Simulation summary

amorphous InGaZnO4 (cooled at 270 K/ps), Zn atom (neighbours O at 1.89, 1.90, 2.02 and 2.10 Å; nearest metal Ga at 2.73 Å; 2.56 Å from the defect) at interstitial H (charge +1; as a hydroxyl; nearest metals Ga at 2.4 Å, Zn at 2.4 Å, Zn at 2.6 Å, Zn at 2.9 Å and Zn at 3.2 Å) by DFT-r2SCAN (remark: not checked against measurements; a learned potential made the glass; without the cell's charged background, about 0.2 eV higher per unit of positive charge; with the core hole its sign may differ) -> initial-state contribution to the Zn 1s binding energy shift from the average over Zn atoms in the defect-free film 0.23 eV, Zn 1s BE shift (initial state only, same atom, defective minus pristine) 0.50 eV